First-principles data

crystal; space group; theory; volume [Å³ per atom]
LaScSbTe; R3m; r²SCAN; 30
CoPt2Ni; C2/m; PBEsol; 13